First-principles data

compound; space group; system; method; remark; result
BaSrZnAs2; #156; (11-20) slab, slab thickness = 4.4 Å; DFT (PBEsol); -; electron affinity (EA) 2.78 eV
LaGaAl; -; (100) film, about 13 Å thick (on the ordered crystal's own axes), with In for the outermost Al; DFT (PBE); -; workfunction 3.29 eV
TiCo6Si6; P6/mmm; -; DFT (PBE); -; density of states within about 0.4 eV of the Fermi energy 0.678 states/eV per atom
GaBSb2; #160; (11-20) slab, slab thickness = 6.1 Å; DFT (PBE); -; electron affinity (EA) 4.00 eV
Pt3Ge; C2/m; -; DFT (PBEsol); -; "cell parameter a 7.820 angstrom; length of lattice vector b 7.812 angstrom; c-axis lattice parameter 5.469 angstrom; ρ_calc 18.19 g/cc; mean nearest-neighbor separation 2.491 angstrom; ∠(a, c) of the conventional cell 134.0 °"
Ni2TiAl; #225; V(Al)×, relative to the pure elements, supercell of 32 atoms; MACE-MPA-0 (machine-learned potential); -; ΔEf 3.09 eV
Co2Cu; #164; Ni(Co), substituted fraction x = 1/18; DFT-LDA; doubtful: it includes the strain energy of another functional's geometry; ΔE_sub -0.01 eV
Co; -; (111) film, about 8 Å thick, with Rh for the outermost Co; DFT-LDA; -; net magnetization 1.06 μB/atom